Relaxed structures from a DFT study of O2 adsorbed on bare GaP(110)

They can include metastable forms and reference structures, such as a clean host or a free molecule. Learned potentials proposed many of the starting structures, and made any amorphous part.

A slab (Ga30O2P30, net moment 2 μB), relaxed in r2SCAN+rVV10 with the first 24 atoms held:
62
Lattice="11.5331 0 0 0 10.8735 0 0 0 25" pbc="T T F"
P 1.923 1.507 5
P 5.767 1.509 5
P 9.61 1.507 5
P 1.922 6.945 5.001
P 5.767 6.945 5
P 9.611 6.945 5.001
Ga 0 0.376 5.609
Ga 3.845 0.375 5.609
Ga 7.688 0.375 5.609
Ga 0 5.812 5.609
Ga 3.845 5.813 5.609
Ga 7.689 5.813 5.609
Ga 1.923 2.694 7.054
Ga 5.767 2.695 7.055
Ga 9.611 2.694 7.054
P 0 4.058 7.123
P 3.844 4.06 7.124
P 7.689 4.06 7.124
Ga 1.922 8.131 7.055
Ga 5.767 8.131 7.055
Ga 9.611 8.131 7.055
P 0 9.496 7.125
P 3.844 9.496 7.125
P 7.689 9.496 7.125
Ga 0.001 0.001 9.048
Ga 7.688 0.001 9.048
P 1.923 1.379 9.044
P 5.766 1.379 9.044
P 9.611 1.379 9.044
Ga 0 5.441 9.043
Ga 3.844 5.439 9.046
Ga 7.689 5.442 9.044
P 1.923 6.82 9.046
P 5.766 6.82 9.047
P 9.611 6.821 9.046
Ga 3.844 10.872 9.053
Ga 1.92 2.691 11.033
Ga 5.769 2.691 11.033
Ga 9.611 2.693 11.031
P -0.001 4.056 10.96
P 3.845 4.053 10.963
P 7.69 4.056 10.96
Ga 1.924 8.134 11.037
Ga 5.764 8.134 11.037
Ga 9.611 8.135 11.037
P 0.001 9.498 10.973
P 3.844 9.501 10.982
P 7.688 9.497 10.973
Ga 0.001 0.38 12.489
Ga 3.844 0.357 12.539
Ga 7.688 0.38 12.489
Ga 3.844 5.801 12.481
Ga 7.697 5.803 12.479
Ga 11.526 5.803 12.479
P 1.917 1.521 13.09
P 5.772 1.521 13.09
P 9.611 1.513 13.091
P 1.918 6.93 13.084
P 5.77 6.93 13.084
P 9.611 6.943 13.093
O 3.845 10.025 14.804
O 3.843 8.829 15.003

A slab (Ga30O2P30), relaxed in r2SCAN+rVV10 with the first 24 atoms held:
62
Lattice="11.5331 0 0 0 10.8735 0 0 0 25" pbc="T T F"
P 1.923 1.507 5
P 5.767 1.509 5
P 9.61 1.507 5
P 1.922 6.945 5.001
P 5.767 6.945 5
P 9.611 6.945 5.001
Ga 0 0.376 5.609
Ga 3.845 0.375 5.609
Ga 7.688 0.375 5.609
Ga 0 5.812 5.609
Ga 3.845 5.813 5.609
Ga 7.689 5.813 5.609
Ga 1.923 2.694 7.054
Ga 5.767 2.695 7.055
Ga 9.611 2.694 7.054
P 0 4.058 7.123
P 3.844 4.06 7.124
P 7.689 4.06 7.124
Ga 1.922 8.131 7.055
Ga 5.767 8.131 7.055
Ga 9.611 8.131 7.055
P 0 9.496 7.125
P 3.844 9.496 7.125
P 7.689 9.496 7.125
Ga 0 5.621 8.93
Ga 3.867 0.004 9.034
Ga 7.667 0.004 9.034
P 1.931 1.357 9.049
P 9.602 1.357 9.049
P 5.767 6.77 9.039
P 1.974 6.851 9.03
P 9.56 6.851 9.03
P 5.767 1.407 9.054
Ga 3.84 5.395 9.069
Ga 7.694 5.395 9.069
Ga 0 10.866 9.052
O 0.001 5.054 10.747
P 3.875 9.477 10.921
P 7.659 9.477 10.92
P 3.813 4.03 11.02
P 7.721 4.03 11.02
Ga 5.767 8.087 11.01
Ga 1.944 8.152 11.029
Ga 9.59 8.151 11.029
P 0 9.474 10.95
Ga 2.011 2.5 11.127
Ga 9.523 2.5 11.128
Ga 5.767 2.687 11.082
P 0.001 3.638 11.49
Ga 3.88 0.261 12.526
Ga 7.654 0.261 12.526
Ga 3.824 5.812 12.52
Ga 7.71 5.811 12.521
Ga 0 0.263 12.565
Ga 0 6.011 12.772
O 0.001 4.126 12.979
P 5.767 1.46 13.111
P 5.767 6.934 13.082
P 2.001 7.089 13.126
P 9.533 7.09 13.126
P 1.971 1.327 13.204
P 9.562 1.327 13.204
